At the r2SCAN+rVV10 level, an isolated slab with 6 metal-atom layers built from bulk P21/c HfO$_{2}$ in the ($\bar{1}$11) orientation (adsorbate-free, 2 Lu substituted for Hf and 1 O removed per 44 Å² cell, Lu at the film center) (remark: not checked against measurements) shows an average bond-vector distortion on doping, cation layer 1 from the surface, two-face average of 0.05 Å, an average bond-vector distortion on doping, cation layer 2 from the surface, two-face average of 0.07 Å and an average bond-vector distortion on doping, cation layer 3 from the surface, two-face average of 0.28 Å.

At the r2SCAN+rVV10 level, an isolated slab with 6 metal-atom layers built from bulk P21/c Hf$_{0.5}$Zr$_{0.5}$O$_{2}$ in the (001) orientation (2×1 lateral cell, Hf and Zr alternating plane by plane, bare surfaces, 2 La on Hf sites and 1 O vacancy per 53 Å² cell, dopants in the middle layers) (remark: not checked against measurements) shows a layer-resolved mean bond-vector change on doping, cation layer 1 from the higher-E$_{vac}$ face of the pristine film of 0.23 Å, a layer-resolved mean bond-vector change on doping, cation layer 2 from the higher-E$_{vac}$ face of the pristine film of 0.55 Å, a layer-resolved mean bond-vector change on doping, cation layer 3 from the higher-E$_{vac}$ face of the pristine film of 0.63 Å, a layer-resolved mean bond-vector change on doping, cation layer 4 from the higher-E$_{vac}$ face of the pristine film of 0.20 Å, a layer-resolved mean bond-vector change on doping, cation layer 5 from the higher-E$_{vac}$ face of the pristine film of 0.07 Å and a layer-resolved mean bond-vector change on doping, cation layer 6 from the higher-E$_{vac}$ face of the pristine film of 0.04 Å.

At the r2SCAN+rVV10 level, a slab model of the tetragonal ZrO$_{2}$ (101) surface (P42/nmc, free-standing, 6 cation layers) (indexing cell 3.6 × 3.6 × 5.2 Å, 1×2 surface supercell, bare faces, 2 La-for-Zr and 1 O vacancy per 91 Å² cell, centrally placed dopants) (remark: not checked against measurements; the doped film is only metastable) shows an average bond-vector distortion on doping, cation layer 1 from the surface, two-face average of 0.12 Å, an average bond-vector distortion on doping, cation layer 2 from the surface, two-face average of 0.13 Å and an average bond-vector distortion on doping, cation layer 3 from the surface, two-face average of 0.23 Å.

According to r2SCAN+rVV10, a free-standing (100) slab of polar orthorhombic (Pca21) ZrO$_{2}$ with 6 cation layers (polar axis c, bare 1×2 supercell (51 Å²), 1 Ta_Zr and 1 N_O in the second cation layer) (remark: not checked against measurements; the doped film is only metastable) has a layer-resolved mean bond-vector change on doping, cation layer 1 from the dopant side of 0.10 Å, a layer-resolved mean bond-vector change on doping, cation layer 2 from the dopant side of 0.14 Å, a layer-resolved mean bond-vector change on doping, cation layer 3 from the dopant side of 0.05 Å, a layer-resolved mean bond-vector change on doping, cation layer 4 from the dopant side of 0.02 Å, a layer-resolved mean bond-vector change on doping, cation layer 5 from the dopant side of 0.01 Å and a layer-resolved mean bond-vector change on doping, cation layer 6 from the dopant side of 0.01 Å.

At the r2SCAN+rVV10 level, a free-standing (100) film of 6 cation layers cut from β (C2/m) Ga2O3 (indexed on a 12.2 × 3.0 × 5.8 Å cell, 2×1 cell, bare, doped with 1 Mg for Ga and 1 interstitial H per 35 Å² cell, dopants in the second cation layer) (remark: not checked against measurements) shows a layer-resolved mean bond-vector change on doping, cation layer 1 from the dopant side of 0.03 Å, a layer-resolved mean bond-vector change on doping, cation layer 2 from the dopant side of 0.14 Å, a layer-resolved mean bond-vector change on doping, cation layer 3 from the dopant side of 0.06 Å, a layer-resolved mean bond-vector change on doping, cation layer 4 from the dopant side of 0.02 Å, a layer-resolved mean bond-vector change on doping, cation layer 5 from the dopant side of 0.01 Å and a layer-resolved mean bond-vector change on doping, cation layer 6 from the dopant side of 0.00 Å.

According to r2SCAN+rVV10, a free-standing (-111) film of 6 cation layers cut from monoclinic (P21/c) Hf0.5Zr0.5O2 (Hf and Zr in alternate planes, with 2 H2O taken up on each face, doped with 1 Ti for Hf per 44 Å² cell, dopants in the middle layers) (remark: not checked against measurements; sensitive to the arrangement of H) has a layer-resolved mean bond-vector change on doping, cation layer 1 from the higher-E$_{vac}$ face of the pristine film of 0.01 Å, a layer-resolved mean bond-vector change on doping, cation layer 2 from the higher-E$_{vac}$ face of the pristine film of 0.02 Å, a layer-resolved mean bond-vector change on doping, cation layer 3 from the higher-E$_{vac}$ face of the pristine film of 0.04 Å, a layer-resolved mean bond-vector change on doping, cation layer 4 from the higher-E$_{vac}$ face of the pristine film of 0.08 Å, a layer-resolved mean bond-vector change on doping, cation layer 5 from the higher-E$_{vac}$ face of the pristine film of 0.02 Å and a layer-resolved mean bond-vector change on doping, cation layer 6 from the higher-E$_{vac}$ face of the pristine film of 0.01 Å.

At the r2SCAN+rVV10 level, a free-standing (100) slab of polar orthorhombic (Pca21) ZrO$_{2}$ with 6 cation layers (polar axis: c, supercell: 1×2 (51 Å²), surfaces: bare, defects per supercell: 2 Dy_Zr + 1 V_O, dopant position: second cation layer) (remark: not checked against measurements; the doped film is only metastable) shows a layer-resolved mean bond-vector change on doping, cation layer 1 from the dopant side of 0.42 Å, a layer-resolved mean bond-vector change on doping, cation layer 2 from the dopant side of 0.34 Å, a layer-resolved mean bond-vector change on doping, cation layer 3 from the dopant side of 0.12 Å, a layer-resolved mean bond-vector change on doping, cation layer 4 from the dopant side of 0.04 Å, a layer-resolved mean bond-vector change on doping, cation layer 5 from the dopant side of 0.02 Å and a layer-resolved mean bond-vector change on doping, cation layer 6 from the dopant side of 0.01 Å.

At the r2SCAN+rVV10 level, an isolated slab with 6 metal-atom layers built from bulk P21/c HfO$_{2}$ in the ($\bar{1}$11) orientation (unpassivated, 44 Å² cell containing 1 Ba_Hf and 1 oxygen vacancy, dopants in the second cation layer from the surface) (remark: not checked against measurements) shows a layer-resolved mean bond-vector change on doping, cation layer 1 from the dopant side of 0.76 Å, a layer-resolved mean bond-vector change on doping, cation layer 2 from the dopant side of 0.83 Å, a layer-resolved mean bond-vector change on doping, cation layer 3 from the dopant side of 0.21 Å, a layer-resolved mean bond-vector change on doping, cation layer 4 from the dopant side of 0.05 Å, a layer-resolved mean bond-vector change on doping, cation layer 5 from the dopant side of 0.02 Å and a layer-resolved mean bond-vector change on doping, cation layer 6 from the dopant side of 0.01 Å.

According to r2SCAN+rVV10, a free-standing (001) slab of polar orthorhombic (Pca21) ZrO$_{2}$ with 6 cation layers (polar c axis, 1×2 cell, 2 OH⁻ on the P+ face and 2 H⁺ on the P− face, 1 Zn_Zr + 1 V_O per 53 Å² cell, Zn in the outermost cation layer of the P+ face) (remark: not checked against measurements; the doped film is only metastable) has a mean doping-induced bond-vector change in cation layer 1 from the positive polar face of 0.53 Å, a mean doping-induced bond-vector change in cation layer 2 from the positive polar face of 0.13 Å, a mean doping-induced bond-vector change in cation layer 3 from the positive polar face of 0.06 Å, a mean doping-induced bond-vector change in cation layer 4 from the positive polar face of 0.02 Å, a mean doping-induced bond-vector change in cation layer 5 from the positive polar face of 0.01 Å and a mean doping-induced bond-vector change in cation layer 6 from the positive polar face of 0.00 Å.